## PtBa<sub>2</sub>, slab model of the (11-20) surface, ~9 Å thick, outermost Pt replaced by Cu
GGA-PBEsol results
work function: 2.48 eV

## ordered Hf<sub>0.5</sub>Zr<sub>0.5</sub>TaSi, slab model of the (100) surface, ~8 Å thick, outermost Ta replaced by Ti
r²SCAN results
work function: 4.01 eV